{"formula": "amorphous InGaZnO4 surface with 6.9 OH groups per nm²", "case": "band of the symmetric Ga-C stretch of CH3 bonded to Ga (one mode per cell) at the reacting site before the step O-GaMe2* + H2O → O-GaMe(OH)* + CH4 (earlier: GaMe3 binds at O-H and loses Me as CH4), computational cell 1.2 nm² in area", "xc": "rev-vdW-DF2", "remark": "one small patch, and a learned potential made the glass", "average length of the bonds undergoing the stretching vibration [Å]": 1.966}
{"formula": "uncovered (0001) face of ruthenium", "case": "band of the symmetric Ru-Si stretch of SiH bonded to three Ru (one mode per cell) at the reacting site after the step SiH3(NiPr2) → SiH3* + NiPr2*, computational cell 1.0 nm² in area", "xc": "rev-vdW-DF2", "remark": "the product may have lower forms", "average length of the bonds undergoing the stretching vibration [Å]": 2.348}
{"formula": "hydroxylated α-cristobalite SiO2(101) (single silanols, 4.9 OH/nm²)", "case": "band of the C-C stretch of CH bonded to two C and Hf (the lower in wavenumber of 2 such; one mode per cell) at the reacting site after the step O-H* + Hf(MeCp)2Me(OMe) → O-Hf(MeCp)Me(OMe)* + MeCpH, computational cell 1.6 nm² in area", "xc": "rev-vdW-DF2", "remark": "the product may have lower forms", "average length of the bonds undergoing the stretching vibration [Å]": 1.423}
{"formula": "clean (-111) facet of m-HfO2", "case": "band of the antisymmetric N-C stretch of CH3 bonded to N (mixed with the rock of CH3 bonded to N; one mode per cell) at the reacting site after the step SiMe3(NMe2) → SiMe3* + NMe2*, computational cell 1.3 nm² in area", "xc": "r2SCAN+rVV10", "remark": "the product may have lower forms", "average length of the bonds undergoing the stretching vibration [Å]": 1.474, "bond-parallel Cartesian force constant k∥ between the two bonded atoms [eV/Å²]": 17.2, "share of the assigned vibration in the band [%]": 43}